First-principles data

transition-state theory on HSE06-D3(BJ)//r2SCAN+rVV10 predicts that thiophene adsorbed on a-SiO<sub>2</sub> slab with 4.1 surface OH per nm² (supercell area of 1.45 nm²) (remark: not checked against measurements; one patch of a glass that a learned potential made; the reference surface relaxed to a lower form; the slab has a lower form) has an Arrhenius activation energy for molecular desorption (250 °C) of 0.69 eV, a common logarithm of k<sub>des</sub> in s⁻¹ for the molecularly adsorbed species leaving intact at 150 °C of 7.6, a common logarithm of k<sub>des</sub> in s⁻¹ for the molecularly adsorbed species leaving intact at 250 °C of 9.2, a common logarithm of k<sub>des</sub> in s⁻¹ for the molecularly adsorbed species leaving intact at 350 °C of 10.2 and a common logarithm of k<sub>des</sub> in s⁻¹ for the molecularly adsorbed species leaving intact at 450 °C of 11.0.